Calculated properties

PF$_3$_ads on rhodium (100) was studied in rev-vdW-DF2, where its nearest surface Rh distance from adsorbate P equals 2.14 Å and its F–P bond length in the adsorbate equals 1.58 Å.

The recoil ejection of F from the surface of initially bare α-Al2O3(0001), then modified (O replaced by 2 F: 2.9 per nm²) (kick along the outward normal to the F atom, which has 2 F-Al bonds to the surface and lies 0.32 Å below the highest atom, 1.37 nm² cell at 0 K) was studied in r2SCAN molecular dynamics (remark: not checked against measurements), where its estimated outward translational energy of the desorbed F atom after a recoil of 11.06 eV equals 1.62 eV.

Within PBEsol on r2SCAN geometries, Y diffusing by the vacancy mechanism in tantalum carbide [Fm$\bar{3}$m] (on Ta's site, paired with a vacancy of Ta) (remark: not checked against measurements; activation energies built on it missed their lab check) is found to have an activation energy for migration in three dimensions of 5.63 eV and a maximum saddle-point energy of the dopant-moving jumps, with the lowest dopant–vacancy pair as zero of 4.92 eV.

A Co atom occupying an In lattice site in bixbyite indium oxide [Ia$\bar{3}$] (on the In site with 6 O neighbours at a mean 2.18 Å, net spin 4 μB at charge 0 and 3 μB at charge -1) was studied in DD-r2SCAN (remark: such values missed their lab check), where its vertical PL energy, conduction band electron captured by the defect at q = 0 equals 0.12 eV and its vertical optical ionization energy, electron to the conduction band, initial charge state -1 equals 1.99 eV.

Within r2SCAN+rVV10 on rescaled rev-vdW-DF2 geometries, Pd in place of one Co atom 3.0 Å below the Co/Si-terminated CoSi(100) surface (remark: the same calculation in rev-vdW-DF2 missed its lab check on pure metals; the slab may have a lower magnetic state) is found to have a segregation energy E$_{seg}$ with respect to the same type of site at a depth of 4.3 Å (negative if this site is favoured) of -0.15 eV.

An O atom (bonded to 4 In; 2.98 Å from the defect) at an O vacancy holding one H (charge -1; as H on metal; the missing O was bonded to 4 In; nearest metals In at 2.0 Å, In at 2.2 Å, In at 2.3 Å, In at 2.4 Å and Zn at 3.3 Å) in amorphous In-Zn oxide (In:Zn = 5:1) was studied in HSE06 on r2SCAN geometries (remark: such values missed their lab check; a learned potential made the glass; it may ionize in a larger cell; metals trap two of the electrons, and in HSE06 such forms are almost never as stable as charge +1), where its ¹⁷O quadrupolar coupling constant C_Q equals -3.38 MHz.

Within ωB97X-D3(BJ), the gas-phase ligand exchange Pt(CH3)3Cp + GeH4 → PtH(CH3)2Cp + GeH3CH3 is found to have a change in entropy from reactants to products at 298 K and 1 bar of 16.1 J/(mol K) and a ΣZPE(products) − ΣZPE(reactants) of 4.1 kJ mol⁻¹.

Within PBEsol, polar orthorhombic (Pca21) ZrO$_2$ with Al on 6.25% of the cation sites and compensating vacancies on 1.56% of the O sites, with the dopants filling adjacent cation planes in turn, normal to the polar phase's b axis (stress-free, Zr30Al2O63 cell, lowest unconstrained path found for polarization reversal in 32 formula units) (remark: not checked against measurements) is found to have an energy barrier to polarisation reversal, ΔE$_b$ of 7.5 meV per formula unit.

Within optB86b-vdW on r2SCAN geometries, Be in solid solution in tungsten carbide [P$\bar{6}$m2] (rich limits set by the pure elements or spontaneous vacancies, ignoring other compounds) (remark: not checked against measurements) is found to have a Q$_{int}$ (equilibrium, W-rich, from the most stable site) of 5.15 eV and a Q$_{int}$ (equilibrium, C-rich, from the most stable site) of 5.15 eV.

The etch step (*O)SiF3 + FNO(g) → *ONO + SiF4(g) (FNO breaking the last Si-O back bond; once the site has reacted with 2 HF) on (101) surface of α-cristobalite SiO$_2$ with a single-silanol density of 4.9 nm⁻² (1.63 nm² cell) was studied in RPBE//r2SCAN+rVV10 (remark: r2SCAN+rVV10 missed its lab check on barriers; a lower path may exist; the saddle may be that of another motion), where its activation energy E$_a$ with respect to the adsorbed reactant state equals 0.97 eV, its barrier height relative to the separated reactants equals 0.89 eV and its backward barrier from the surface-bound products equals 0.77 eV.

Within r2SCAN+rVV10//rev-vdW-DF2, the reaction HCl* → Cl* + H* on Ni-terminated δ-Ni2Si(100) (axes b < a < c) precovered with 5.7 Cl per nm² (1.05 nm² cell) (remark: the same calculation in rev-vdW-DF2 missed its lab check on clean surfaces' barriers) is found to have a transition-state energy relative to the separately adsorbed products of 0.94 eV.

The reaction Ge-Se + H2O → Ge-OH + H-Se of one molecule with one Ge-Se bond in GeSe (amorphous) (at one 2.37 Å bond picked as typical, with the attacked Ge bonded to 2 Se and 2 Ge, and the leaving Se to 2 Ge at an angle of 107° to the bond, at the transition state) was studied in r2SCAN+rVV10 (remark: a learned potential made the glass; the highest of 2 saddles), where its attacked-Ge Bader charge equals 0.75 e, its Bader charge on the leaving Se atom equals -0.76 e, its QTAIM charge of the molecule's O atom equals -1.28 e and its Bader charge of the transferred hydrogen equals 0.57 e.

The reaction Si2H6(g) → SiH3* + SiH3* (dissociative adsorption; SiH3 goes to the In atom and SiH3 to the As atom) at a threefold atom at the trench's edge and the dimer atom that it bears (bare In and bare As) on clean InAs(001)-(2×4)β2 (2.96 nm² cell) was studied in transition-state theory on rev-vdW-DF2//r2SCAN+rVV10 (remark: r2SCAN+rVV10 missed its lab check on barriers), where its log10 of the rate in s⁻¹ per unoccupied site for gas-phase reactant at 1 Torr crossing the barrier at 400 °C equals -6.1, its log10 of the rate in s⁻¹ per unoccupied site for gas-phase reactant at 1 Torr crossing the barrier at 550 °C equals -4.6, its log10 of the rate in s⁻¹ per unoccupied site for gas-phase reactant at 1 Torr crossing the barrier at 700 °C equals -3.6, its log10(k/s⁻¹) from the adsorbed state at 400 °C equals 1.4, its log10(k/s⁻¹) from the adsorbed state at 550 °C equals 3.3 and its log10(k/s⁻¹) from the adsorbed state at 700 °C equals 4.7.

A Ru atom occupying a Ga lattice site in luzonite Ga$_{0.75}$Al$_{0.25}$As (an ordered alloy) was studied in DD-RSH-CAM, where its full width at half maximum of the emission band at 300 K for hole capture at charge -1 equals 0.26 eV.

Within rev-vdW-DF2, the band of the N-H stretch of hydrogen-bonded NH2 bonded to Al (one mode per cell) at the reacting site before the step N-H* + N-Hf(NH2)3* → (N)2Hf(NH2)2* + NH3 (earlier: HfCl4 binds at N-H and loses Cl as HCl, then NH3 replaces the grafted group's Cl with NH2, releasing HCl (three times)) on AlN(10-10), with one NH2 on each top Al and one H on each top N (0.9 nm² cell) (remark: not checked against measurements) is found to have an integrated IR absorption intensity per cell, polarised along the surface normal of 0.7 km/mol.

Within rev-vdW-DF2, subsurface interstitial F under the Al-terminated RuAl(100) surface (the most weakly bound atom of an adsorbed layer of 9.8 F atoms/nm² (7 per cell), with the others left on the surface, most stable site 2.15 to 4.3 Å deep) is found to have a vibrational wavenumber of F in the frozen host (lowest of its three modes) of 333 cm-1, a middle of the three vibrational frequencies of F (host atoms fixed) of 378 cm-1 and a F local vibrational mode (LVM) frequency, highest of three, host frozen of 444 cm-1.

An N atom (bonded to 3 Pt of the surface) of adsorbed atomic N on bare Pt(111) slab (coverage 0.94 per nm²) was studied in r2SCAN on r2SCAN+rVV10 geometries, where its ground-state partial charge on N from Bader analysis equals -0.59 e, its q$_{Bader}$(N) with the core hole (hole charge included) equals -0.76 e and its increase in the adsorbate's Bader electron population with the core hole (an overestimate of the charge transfer) equals 1.17.

Brittle cleavage on a (111) plane containing an interstitial hydrogen layer in iridium [Fm$\bar{3}$m] (7.82 H per nm² or 1 per 2 primitive cells of the plane, neutral cell, cut between atomic planes 2.22 Å apart) was studied in r2SCAN (remark: not checked against measurements), where its Griffith work of fracture after relaxation (both fracture surfaces together) equals 3.02 J m⁻².

Within PBEsol, a nickel adatom on palladium (100) (remark: the same calculation in r2SCAN+rVV10 missed its lab check on barriers) is found to have a hopping diffusion barrier E$_{hop}$ along the lowest-barrier direction of 0.976 eV and a barrier for replacement of a surface-layer atom by the adatom (exchange process) of 0.684 eV.

Within r2SCAN on HSE06 geometries, Hf on Si's site next to interstitial O in β-Si3N4 [P63/m] (charge -1, spin 1/2, about C1 symmetry, nucleus: N with 3 Si at 1.73 to 1.75 Å, 4.84 Å from the atom with the most spin) (remark: this charge is never the stable one) is found to have a ¹⁴N NQCC of -2.29 MHz and a spin density integrated over the atom's Voronoi cell of 0.024 electrons.

Within PBEsol, the band of the torsion of OH bonded to Hf (mixed with the motion of the slab's own bonds; one mode per cell) at the reacting site before the step O-H* + SiCl4 → O-SiCl3* + HCl on hydroxylated m-HfO$_2$($\bar{1}$11) with 2.3 terminal and 2.3 bridging OH groups per nm² (1.3 nm² cell) (remark: not checked against measurements; less sure, as it couples to atoms that were held) is found to have an integrated IR absorption intensity per cell, polarised along the surface normal of 29 km/mol.

the product complex of the gas-phase reaction CoCp(CO)2 + SiH(OSiH3)3 → CoH(CO)2 + Si(OSiH3)3(cyclo[CHCHCHCHCH]) (singlet; second reactant: a molecular model of a hydride; surface modeled: silica) was studied in ωB97X-D3(BJ), where its S − S(separated reactants) at 298 K and 1 bar equals -215.3 J/(mol K) and its net Hirshfeld charge on the first reactant moiety equals 0.09 e.

gaseous SiEt4 (name: tetraethylsilane) was studied in binary-encounter-Bethe (BEB) theory on Hartree-Fock orbitals with an ωB97M-V threshold (remark: this method missed its lab check), where its peak electron-impact TICS equals 25.9 Å².

A Ga atom (bonded to 5 O; 3.39 Å from the defect) at an O vacancy with one H 2.1 Å away (charge -1; as H on metal; the missing O was bonded to 3 Ga; the metals nearest to the vacant site are Ga at 1.5 Å, Ga at 1.6 Å, Ga at 2.1 Å, Ga at 3.2 Å and Zn at 3.3 Å) in amorphous oxide of Ga and Zn in the atomic ratio 5:1 was studied in r2SCAN (remark: not checked against measurements; a learned potential made the glass; metals trap two of the electrons; without the cell's charged background, about 0.2 eV higher per unit of positive charge; with the core hole its sign may differ), where its ΔE$_B$(Ga 1s, initial state) with respect to the pristine-film Ga average equals -0.20 eV and its defect-induced initial-state shift in the Ga 1s binding energy of the same atom equals -0.07 eV.

An In atom (neighbours O at 2.04, 2.10, 2.10, 2.21, 2.30 and 2.32 Å; nearest metal Ga at 2.85 Å; 3.93 Å from the defect) at an O vacancy (charge +2; the missing O was bonded to 1 In and 2 Ga; nearest metals Ga at 1.7 Å, Ga at 1.8 Å, In at 2.1 Å, Ga at 2.9 Å and Ga at 3.2 Å) in amorphous oxide of In and Ga in the atomic ratio 1:1 was studied in r2SCAN (remark: such values missed their lab check, which had only other elements; a learned potential made the glass; includes a lasting rearrangement of the glass), where its indium-115 quadrupolar coupling C_Q equals 240 MHz and its η (EFG) equals 0.55.

A C atom (in C6H16HfN2; bonded to 3 H and N; one of 2 alike) of the adsorbed product of the step O-H* + O-Hf(NEtMe)3* → (O)2Hf(NEtMe)2* + HNEtMe (earlier: Hf(NEtMe)4 binds at O-H and loses NEtMe as HNEtMe) on Si(100)(2×1) with 0.5 ML OH and 0.5 ML H paired on each dimer, with OH confined to one side of the row (coverage 0.85 per nm²) was studied in r2SCAN ΔSCF on r2SCAN+rVV10 geometries (remark: not checked against measurements; the surface is metastable, as it has a lower form; the product may have lower forms), where its core-level shift of C 1s, referenced to C bonded to 3 H and N in isolated Hf(NEtMe)4, mean of 4 such atoms equals -0.47 eV, its initial-state part of the C 1s shift relative to C bonded to 3 H and N in gaseous Hf(NEtMe)4, a mean over 4 such atoms equals 0.28 eV and its final-state (screening) contribution to the C 1s core-level shift relative to C bonded to 3 H and N in gaseous Hf(NEtMe)4, a mean over 4 such atoms equals -0.75 eV.

Within PBEsol, Ir diffusion in bulk hcp Ru (remark: the same calculation in r2SCAN missed its lab check) is found to have an activation enthalpy of diffusion, including any defect formation enthalpy of 5.70 eV.

Within r2SCAN, a vacancy of O next to a vacancy of Zr in HfZrO4 [Pc] (on the O site with 1 Hf + 2 Zr neighbours at a mean 2.11 Å, net spin 0 μB at charge 0 and 1 μB at charge -1) (remark: one charge is never the lowest (negative U); such energies were too low in their lab check) is found to have a vertical PL energy, conduction band electron captured by the defect at q = 0 of 0.22 eV.

A Ca atom occupying an Y lattice site in cubic yttrium oxide (charge 0, spin 1/2, on the Y site with 6 O at a mean 2.28 Å, about C1 symmetry, nucleus: Ca with 6 O at 2.29 to 2.52 Å, part of the defect, 2.52 Å from the atom with the most spin) was studied in r2SCAN on HSE06 geometries (remark: a lower, rearranged state exists; the isotropic part lacks core polarization), where its isotropic ⁴³Ca hyperfine coupling a equals 1.50 MHz and its anisotropic ⁴³Ca hyperfine constant b (A∥ = a + 2b) equals -0.57 MHz.

Within DD-PBE0 on HSE06 geometries, Mg on Si's site next to Sc on Si's site in 4H-SiC [P63mc] (4H polytype, charge -1, spin 1, on the hexagonal site of Si and the quasi-cubic site of Si, about C1 symmetry, nucleus: C with 2 Si at 1.80 to 1.81 Å, 1 Mg at 2.09 Å and 1 Sc at 2.10 Å, with the most spin) (remark: the ground state is unsure) is found to have an isotropic ¹³C hyperfine coupling constant of 20.4 MHz, a dipolar ¹³C hyperfine coupling constant T (A∥ = a$_{iso}$ + 2T) of 25.7 MHz and a spin density integrated over the atom's Voronoi cell of 0.561 electrons.

an extra W atom in ordinary-density amorphous SiO$_2$ built by bond switching (mean over cells' lowest sites) was studied in DD-PBE0 on r2SCAN geometries (remark: not checked against measurements; the glass is a bond-switching model; this method may prefer other sites), where its transition level ε(2+/+) measured from the VBM equals 5.57 eV and its transition level ε(+/0) measured from the VBM equals 6.29 eV.

the attack of water on silicon (modeled by the Si(SiH$_3$)F$_2$-H cluster), aided by H$_3$PO$_4$(aq), with rupture of the Si–H bond (3 further explicit waters, etchant at 1 mol/L, associative path) was studied in LC-ωPBE-D3(BJ)/SMD//B3LYP-D4 (remark: this method missed its lab check; the change with temperature is unreliable), where its lg(k/s⁻¹) per bond from Eyring theory at 80 °C and c(etchant) = 1 mol/L equals 1.1 and its lg(k/s⁻¹) per bond from Eyring theory at 160 °C and c(etchant) = 1 mol/L equals 1.6.